{"formula": "TaVMg2N4", "sg": "P2/m, #10", "xc": "DFT (PBEsol)", "speed of sound (longitudinal, polycrystalline) [km s⁻¹]": 7.676, "transverse acoustic velocity vT in polycrystalline form [km s⁻¹]": 4.691, "Debye temperature from elastic constants [K]": 721.3}
{"formula": "SnGaCo", "sg": "F-43m, #216", "xc": "PET-OMAD-S (machine-learned potential)", "speed of sound (longitudinal, polycrystalline) [km s⁻¹]": 4.564, "transverse acoustic velocity vT in polycrystalline form [km s⁻¹]": 2.347, "Debye temperature from elastic constants [K]": 306.0}